First-principles data

Ca₂Rh₃Pt (R3̄m, No. 166) by r²SCAN => E_form -0.6 eV atom⁻¹
Li₂Sc₂SiS₆ (Cc, No. 9) by HSE => computed band gap E_g 3.7 eV
MoBr₄ (C2/m, No. 12) by r²SCAN => net magnetic moment μ 0.2 μ_B/atom
Nb3B4 (Immm), +2% biaxial strain in the (100) plane by HSE12s => computed band gap E_g 0.0 eV; vs observed: unstrained Nb3B4 (Immm): band gap = 0 eV (metallic, no gap)